DFT results

Calculations on Ag1 B1 Ga1 Na1 O4 in I4̄, tetragonal with r²SCAN yield an electron effective mass m* of 0.37 m_e.
With AM05, we obtain for Cs2Rb4Au6SbAs3 in Pm (remark: doubtful) an electron effective mass m* of 0.32 m_e.